Calculated properties

## reaction acac* → CH3CCHC(CH3)O* + O* on Al/Cu-terminated θ-CuAl2(101), acac: acetylacetonate
harmonic transition-state theory on r2SCAN+rVV10//rev-vdW-DF2 results
remark: the same calculation in rev-vdW-DF2 missed its lab check on barriers
log10(k1/s⁻¹), forward step, T = 200 °C: 7.2
log10(k1/s⁻¹), forward step, T = 300 °C: 7.9
log10(k1/s⁻¹), forward step, T = 400 °C: 8.4

## cobalt disilicide in Fm3̄m, Cd-on-Si substitution, chemical potentials bounded by the elemental phases or spontaneous vacancy formation, competing compounds not considered
DFT (r2SCAN) results
remark: not checked against measurements
solution energy of Cd under Co-rich conditions, relative to bulk Cd: 2.11 eV
solution energy of Cd under Si-rich conditions, relative to bulk Cd: 2.72 eV

## cyclopentadiene dehydrogenation (C5H6* → C5H5* + H*) on Si/Ti-terminated Ti₅Si₃(0001)
harmonic transition-state theory on RPBE//rev-vdW-DF2 results
remark: the program warned about an electronic state
log10(k1/s⁻¹), forward step, T = 200 °C: 8.7
log10(k1/s⁻¹), forward step, T = 300 °C: 9.5
log10(k1/s⁻¹), forward step, T = 400 °C: 10.1
log10 of the reverse rate constant in s⁻¹ at 300 °C, per site at unit coverages: -3.3
log10 of the reactive sticking coefficient at 300 °C: -1.8

## hydroxylated α-Al₂O₃(0001) with 15.3 bridging OH/nm², reaction O-H* + (O)2ZrCl2* → (O)3ZrCl* + HCl (later ligand exchange; following O-H* + ZrCl4 → O-ZrCl3* + HCl and then O-H* + O-ZrCl3* → (O)2ZrCl2* + HCl; the grafted Zr is bonded to two O and one OH of the surface), 1.37 nm² slab cell
ωB97M-V//r2SCAN+rVV10 results
remark: r2SCAN+rVV10 missed its lab check on barriers; a higher saddle may lie on the way; other bonds change too; the products lie above the transition state; the saddle covers only part of the step
forward activation energy: 1.25 eV
effective energy barrier including the desorption step (largest climb from any state to any later state): 1.59 eV

## bare C54-TiSi2(001), Si atom (bonded to H and 3 N) of intact adsorbed SiH(NMe2)3, coverage 0.64 per nm²
r2SCAN ΔSCF on r2SCAN+rVV10 geometries results
remark: its lab check passed, but had no case like this; the thin slab distorts; the surface is metastable, as it has a lower form
Si 2p3/2 XPS shift due to initial-state effects, measured from the substrate's own peak: 1.30 eV

## 4H-carborundum, complex of a S-on-C substitution and a S-on-C substitution, 4H polytype, charge +1, Cs symmetry, atom: the defect's S, with 4 Si as neighbours
DFT (r2SCAN) results
on-site force constant along the stiffest axis (all other atoms fixed): 20.4 eV/Å²
middle eigenvalue of the on-site force-constant matrix with all other atoms held fixed: 19.1 eV/Å²
self-force constant along the softest principal axis with the rest of the lattice frozen: 17.0 eV/Å²

## amorphous In-Ga-Zn oxide (In:Ga:Zn = 4:1:1), O atom (bonded to 3 In; to 4 In without the defect; 3.28 Å from the defect) at interstitial H (charge -1; as a hydroxyl; nearest metals Zn at 2.4 Å, In at 2.5 Å, Zn at 2.7 Å, In at 2.8 Å and In at 3.0 Å)
HSE06 on r2SCAN geometries results
remark: such values missed their lab check; a learned potential made the glass; it may ionize in a larger cell; metals trap two of the electrons, and in HSE06 such forms are almost never as stable as charge +1; the sign means little, as η is near 1
¹⁷O quadrupolar coupling constant C_Q: 4.06 MHz

## bare TiN(100), ordered monolayer of the alcohol C4H10O (R-OH → RO* + ½ H2, R = butyl), 3.74 molecules per nm², 1 per cell
rev-vdW-DF2 results
remark: not checked against measurements
energy of reaction per attached molecule starting from the unfunctionalised substrate and the gas (negative if downhill): -1.57 eV
reaction energy per unit area relative to the uncoated surface and gas-phase molecules (negative = favorable): -5.9 eV/nm²
work function of the surface without the monolayer: 3.20 eV